compound  space group  case  theory  remark  calculated HOMO-LUMO energy gap ΔEHL [eV]
trigonal In4Al2As5Sb  P3m1, No. 156  neutral Sb self-interstitial, 36-atom cell  SCAN  -  0.000
B3 beryllium monosulfide  -  substitutional Br on the S site, 6.25% Br  PBE0  -  0.000
triclinic In7As2Sb5  P1, No. 1  substitutional Se on the As site (site 2 of 2), 1 in 4  DFT (PBEsol)  -  0.000
orthorhombic zinc metagermanate (ZnGeO3)  Pnma, No. 62  substitutional Mo on the Ge site, 1 in 8  r2SCAN+D3(BJ)-ATM  -  0.786
hexagonal lutetium(III) hydride  -  substitutional Zr on the Lu site, 1 in 6  HSE06 hybrid DFT  doubtful: the cell isn't fully relaxed  0.000
KTl2TaSe4  I-42m  neutral Se vacancy, 32-atom cell  PBE0-1/3  -  2.166
trigonal CsAgPbF6  P312, No. 149  -  SOGGA  -  1.552
hexagonal ordered W0.5Mo0.5O2  P-6m2, No. 187  neutral O vacancy (next to 3 Mo), under +2% of biaxial strain in the (0001) plane, 24-atom cell  DFT-LDA  -  0.000